Calculated properties

With DFT-LDA, we obtain for Sn2ZnCdSb4 [Aem2] a density of states within about 0.4 eV of the Fermi level of 0.152 states/eV per atom.

Calculations on Mo3ReS8 [P-6m2] with PBE+D3(BJ) yield a density of states within about 0.4 eV of the Fermi level of 0.258 states/eV per atom, a shear modulus (Hill average) of 42.34 GPa, a Young's modulus (Hill average) of 101.6 GPa, an elastic constant C11 of 186.5 GPa, an elastic constant C12 of 35.07 GPa and an elastic constant C13 of 16.57 GPa.

With DFT (PBE), we obtain for Nb6TaC7 [R-3m] (+3% uniaxial deformation along [11-20]) a density of states within about 0.4 eV of the Fermi level of 0.377 states/eV per atom, an energy relative to the unstrained cell of 13.79 meV/atom and a uniaxial stress, positive in tension of 12.98 GPa.

With r2SCAN meta-GGA, we obtain for Ta2ZrN3 [C2/m] a density of states within about 0.4 eV of the Fermi level of 0.375 states/eV per atom.

With DFT (PBEsol), we obtain for violarite (Ni2FeS4) [Fd-3m] (under biaxial strain of -1% in the (110) plane) a density of states within about 0.4 eV of the Fermi level of 0.535 states/eV per atom, an energy relative to the unstrained cell of 1.987 meV/atom and a mean in-plane stress, positive in tension of -2.097 GPa.

Calculations on BiPtSb [R3] (under biaxial strain of -1% in the (0001) plane) with LAK yield a density of states within about 0.4 eV of the Fermi level of 0.207 states/eV per atom.

Calculations on InB5N6 [P-6m2] with PBE+D3(BJ) (remark: doubtful) yield a density of states within about 0.4 eV of the Fermi level of 0.100 states/eV per atom.

Calculations on Zr5HfN6 [C2/m] (under biaxial strain of +1% in the (100) plane) with DFT (PBE) yield a density of states within about 0.4 eV of the Fermi level of 0.305 states/eV per atom.

Calculations on ZrTaTi2Si4 [Pmmm] with DFT (PBE) yield a density of states within about 0.4 eV of the Fermi level of 0.546 states/eV per atom.

With r2SCAN meta-GGA, we obtain for Ni5AuZn6 [Pmmm] (+3% biaxial strain in the (100) plane) a density of states within about 0.4 eV of the Fermi level of 0.367 states/eV per atom.

With DFT (PBEsol), we obtain for Pb2SnNb3O9 [P-3m1] (-2% uniaxial strain along [11-20]) a density of states within about 0.4 eV of the Fermi level of 0.352 states/eV per atom, an energy relative to the unstrained cell of 0.479 meV/atom and a uniaxial stress, positive in tension of -0.633 GPa.

Calculations on Re6ScGe6 [P6/mmm] (using the ScMn6Ge6 cell parameters) with DFT (PBEsol) yield a density of states within about 0.4 eV of the Fermi level of 0.650 states/eV per atom.

With DFT (PBE), we obtain for RuTiO4 [Pmn21] (-2.25% uniaxial deformation along [001]) (remark: doubtful) a density of states within about 0.4 eV of the Fermi level of 0.430 states/eV per atom and a spin polarisation near the Fermi level of -11.78 %.

With revPBE, we obtain for Ti8C5 [R-3m] (pressure: 4 GPa) a density of states within about 0.4 eV of the Fermi level of 0.494 states/eV per atom.

Calculations on ordered Hf0.125Ti0.875Si [Fmmm] ((100)-plane biaxial strain: +3%, cell clamped out of plane) with r2SCAN meta-GGA yield a density of states within about 0.4 eV of the Fermi level of 0.567 states/eV per atom, an energy relative to the unstrained cell of 22.42 meV/atom and a mean in-plane stress, positive in tension of 7.834 GPa.

Calculations on Co2Ir [I4/mcm] with DFT-LDA yield a density of states within about 0.4 eV of the Fermi level of 1.402 states/eV per atom, a spin polarisation near the Fermi level of -35.09 % and a largest spin moment on one atom of 1.731 μB.

Calculations on PdY4Ge8 [Pmm2] (pressure: 5 GPa) with DFT (PBEsol) yield a density of states within about 0.4 eV of the Fermi level of 0.364 states/eV per atom.

Calculations on ordered Ta0.5Nb0.5N [P-6] (+3% uniaxial deformation along [0001]) with r2SCAN meta-GGA yield a density of states within about 0.4 eV of the Fermi level of 0.117 states/eV per atom.

With RPBE, we obtain for Fe5B2Si [I4/mcm] (-0.75% uniaxial deformation along [001]) a density of states within about 0.4 eV of the Fermi level of 0.836 states/eV per atom, a spin polarisation near the Fermi level of -41.04 % and a largest spin moment on one atom of 2.109 μB.

Calculations on VAlC2 [P3m1] (-2% uniaxial deformation along [0001]) with DFT (PBEsol) (remark: doubtful: the average over energy may be far from the value at the Fermi level itself, and can even change the other way) yield a density of states within about 0.4 eV of the Fermi level of 0.367 states/eV per atom and a spin polarisation near the Fermi level of 11.40 %.

With RPBE, we obtain for VNbTi2O8 [Cmm2] (pressure: 6 GPa) a density of states within about 0.4 eV of the Fermi level of 0.376 states/eV per atom, a spin polarisation near the Fermi level of 77.91 % and a largest spin moment on one atom of 1.448 μB.

With r2SCAN meta-GGA, we obtain for Al3Zr4C6 [P63/mmc] (+1.5% uniaxial deformation along [0001]) a density of states within about 0.4 eV of the Fermi level of 0.088 states/eV per atom, an energy relative to the unstrained cell of 3.028 meV/atom and a uniaxial stress, positive in tension of 5.272 GPa.

Calculations on GaNi4CuSe8 [F-43m] (under biaxial strain of +1.5% in the (110) plane) with DFT (PBEsol) yield a density of states within about 0.4 eV of the Fermi level of 0.589 states/eV per atom and an energy relative to the unstrained cell of 3.113 meV/atom.

With MS2, we obtain for NbSi2C3 [P3m1] (under biaxial strain of -1.2% in the (11-20) plane) a density of states within about 0.4 eV of the Fermi level of 0.278 states/eV per atom.

With DFT (PBE), we obtain for TiWSi2 [Pm] (+0.8% uniaxial deformation along [100]) a density of states within about 0.4 eV of the Fermi level of 0.557 states/eV per atom.

With DFT-LDA, we obtain for Sn2Hg6Se5Te3 [Pm] a density of states within about 0.4 eV of the Fermi level of 0.339 states/eV per atom.

Calculations on PbRuO3 [Imma] with DFT (PBEsol) yield a density of states within about 0.4 eV of the Fermi level of 0.675 states/eV per atom, a spin polarisation near the Fermi level of -14.48 % and a largest spin moment on one atom of 0.527 μB.

With BLYP, we obtain for Hg2Sr2CTe [P-6] a density of states within about 0.4 eV of the Fermi level of 0.270 states/eV per atom.

Calculations on HfTa3O8 [R-3] (at 1.5 GPa) with DFT (PBEsol) yield a density of states within about 0.4 eV of the Fermi level of 0.640 states/eV per atom.

With AM05, we obtain for TiWMoZrO8 [Pm] a density of states within about 0.4 eV of the Fermi level of 0.520 states/eV per atom and a spin polarisation near the Fermi level of 11.71 %.

Calculations on ordered W0.375Mo0.625N [Pmm2] (Pmm2 ordered phase, 44% dissimilar pairs) with r2SCAN meta-GGA yield a density of states within about 0.4 eV of the Fermi level of 0.353 states/eV per atom and an energy relative to the Pm order of -0.179 meV/atom.

Calculations on AlTaTi2C2 [P63/mmc] (under biaxial strain of -3.6% in the (0001) plane) with DFT (PBE) yield a density of states within about 0.4 eV of the Fermi level of 0.352 states/eV per atom.